Calculated properties

Task: estimate the r²SCAN result for Pd5SiSb (P4/mmm).
Answer: width of hyperbolic range 0.00 eV and mean interband ε2 from 800 to 2500 nm 45